First-principles data

## Bi<sub>3</sub>Se<sub>4</sub> in No. 166, Ga on the Bi site (Ga<sub>Bi</sub>) (site 2 of 2), 1 in 12
vdW-DF3-opt1 results
density of states within about 0.4 eV of the Fermi level: 0.297 states/eV per atom

## Bi<sub>4</sub>O<sub>12</sub>Si<sub>3</sub> in No. 220, Rh on the Si site (Rh<sub>Si</sub>), 1 in 6
mBJ results
net spin moment of the cell: 1 μB
largest spin moment on one atom: 0.613 μB

## Mo<sub>2</sub>NbV<sub>6</sub> in No. 12
HSE results
density of states within about 0.2 eV of the Fermi level: 0.957 states/eV per atom

## Ag<sub>2</sub>Cd<sub>2</sub>Cu<sub>2</sub>GeSe<sub>8</sub>Sn in No. 5
r²SCAN results
energy of mixing from AgCuCdGeSe4 and AgCuCdSnSe4 in the I-4 structure: 2.984 meV/atom

## Hf<sub>2</sub>MoZn<sub>2</sub> in No. 65
PET-MAD-S 1.6 (machine-learned potential) results
formation energy: -0.17 eV per atom

## AsIrTe(001) slab in No. 14, 6.2 Å film
HSE results
computed band gap: 0.00 eV

## Mo<sub>2</sub>RuTe<sub>4</sub>(100) slab in No. 2, 13.8 Å film
r²SCAN results
electron affinity: 4.41 eV

## BeCd<sub>3</sub>Se<sub>2</sub>Te<sub>2</sub> in No. 35
r²SCAN results
elastic Debye temperature: 203.1 K

## BaMnAs2O8 in C2/m, (100) surface, 4.0 Å film
PBEsol+SOC results
remark: not the ground state; doubtful: it includes the strain energy of another functional's geometry
surface energy: 1.14 J/m²

## ScZnVO4 in Imma, S substituting for O (next to 2 Sc, 1 V and 1 Zn), 1 in 16
HSE results
net spin moment of the cell: 8 μB
largest spin moment on one atom: 1.860 μB

## CaCu<sub>2</sub>Se<sub>4</sub>Si in No. 23
PBEsol+D3(BJ) results
volume: 19.9 Å³ per atom

## C<sub>8</sub>Ta<sub>5</sub>Ti<sub>3</sub> in No. 21, neutral C vacancy (V<sub>C</sub>) (site 3 of 3), 32-atom cell
r²SCAN results
mean outward shift of the defect site's first shell of neighbours: 0.100 Å
largest shift of a host atom: 0.136 Å